Simulation summary

At the GGA-PBEsol level, a (001)-cut slab of Sr2CuO4 (film thickness ~12 Å, plane indexed on the ordered lattice, Ca replacing the outermost Sr atoms) shows a mean NN distance of 2.057 angstrom, a vertical height h between the lowest and highest atoms of 9.875 angstrom and a nearest-neighbour separation between a substitutional atom and the host film of 2.412 angstrom.
According to optB88-vdW, a (001) slab of monoclinic NiSeS [P2_1/c, No. 14] (thickness t = 5.7 Å) (remark: doubtful) has an electronic density of states near the Fermi level (within about 0.2 eV) of 0.478 states/eV per atom.